DFT results

DFT (r2SCAN) predicts that LiBa4Pu3O12 (C2/m) has a net moment of 0.15 μB per atom.

DFT (r2SCAN) predicts that Pu2SeF4 (R-3m) has a site moments (Pu) of 4.46 μB and a site moments (Se) of -0.05 μB.

DFT (r2SCAN) predicts that Y5Zr (Cm) has a resistivity times mean free path along worst axis of 58.7 ×10⁻¹⁶ Ω m².

r2SCAN+rVV10 predicts that C2H9N4O4PS (P-1) has an energy above hull of 49 meV/atom, a cohesive energy of 4.30 eV/atom and a density of 1.72 g/cm³.